Computed values

cubic Ca₂Ir (Fm3̄m, cubic); r²SCAN; ΔE_f: -0.23 eV/atom